Calculations on diiridium trisulfide [Pbcn] with r²SCAN + SOC (remark: The undoped crystal's own electrons and holes change the coefficient by 10 μV/K or more up to 10¹⁸ per cm³ at 900 K, and the second set's often at heavier doping and lower temperature too. Those values hang on the gap, and on giving electrons and holes the same relaxation time. r2SCAN usually makes a gap too narrow) yield an intrinsic Seebeck coefficient along the b axis at 600 K of 53 uV/K and an intrinsic Seebeck coefficient along the b axis at 900 K of 21 uV/K.
With r²SCAN + SOC, we obtain for holes in Ba5BiSbO2 [P4/mmm] (remark: The undoped crystal's own electrons and holes change the coefficient by 10 μV/K or more up to 10¹⁸ per cm³ at 600 K and up to 10¹⁹ at 900 K, and the second set's often at heavier doping and lower temperature too. Those values, of which some even have their sign reversed, hang on the gap, and on giving electrons and holes the same relaxation time. r2SCAN usually makes a gap too narrow. HSE06 gives these bands a gap of 0.52 eV) a max. power factor/τ (Seebeck magnitude ≥ 100 μV/K, T = 600 K) of 11 ×10¹⁰ W/(m K² s).
Calculations on Y3AlTiS7 [P63] with r²SCAN shifted to the HSE06 gap yield a RI at 589 nm (polarization ⊥ c) of 2.85 and a nc(589 nm) of 1.67.
With r2SCAN, we obtain for La2AgO [Cmcm] a plasma frequency of 2.36 eV, a square root of the mean-square Fermi velocity of 2.72 ×10⁵ m/s, a ρ0λ product of 27.2 ×10⁻¹⁶ Ω m², a minimum plasma frequency of 1.65 eV, a highest plasma frequency ωp in any direction of 2.97 eV and a ρλ along the most favorable axis of 16.5 ×10⁻¹⁶ Ω m².
Calculations on MgZn4O5 [P3m1] with r²SCAN + SOC yield an intrinsic σ/τ along c at 900 K of 0.00020 ×10¹⁸ per Ω m s.
With DD-RSH-CAM, we obtain for copper on the niobium site in KCu2NbSe4 [Ama2] a triple acceptor level (2-/3-) above Ev of 2.01 eV and a triple acceptor level (2-/3-) below Ec of 0.72 eV.
Calculations on LaSbSe [P4/nmm] with r²SCAN+rVV10 yield a distance to the convex hull of 0.0 meV per atom.
Calculations on substitutional vanadium on the zirconium site in cubic barium zirconium oxide [Pm-3m] with r²SCAN with HSE06 band edges yield a 0–0 transition energy for hole capture starting from charge state 0 of 2.56 eV, a reorganization energy for hole capture by the q = 0 defect of 0.95 eV, an average phonon energy ⟨ħω⟩ for hole trapping at a defect of charge 0 of 70 meV, a PL band maximum ħω_max for radiative capture of a VBM hole in charge state 0 of 1.61 eV and a luminescence band width at room temperature for capture of a hole by the defect with charge 0 of 0.65 eV.
Calculations on Mg2In9Sn [P4/mmm] with r2SCAN yield a distance to the convex hull of 59 meV per atom.
With r2SCAN, we obtain for Ti3Te4 [C2/m] a plasma frequency of 1.27 eV, a square root of the mean-square Fermi velocity of 1.57 ×10⁵ m/s, a ρ0λ product of 53.5 ×10⁻¹⁶ Ω m², a minimum plasma frequency of 0.75 eV, a highest plasma frequency ωp in any direction of 1.68 eV and a ρλ along the most favorable axis of 35.2 ×10⁻¹⁶ Ω m².
With r²SCAN + SOC, we obtain for Sr2MnPt3Sb4 [P-4m2] a mL(Mn) with spins along the c direction of 0.010 μB and a μ_orb of Mn (spins ∥ a) of 0.026 μB.
With r2SCAN, we obtain for amorphous zirconium-calcium-hafnium-copper (41 at.% Zr, 27 at.% Ca, 23 at.% Hf and 9 at.% Cu) (remark: a learned potential made the glass; the density missed its lab check) an elastic modulus of 39.486 GPa, a mean coordination by solid-angle shells of 11.883 and a mean bond length by solid-angle shells of 3.303 Å.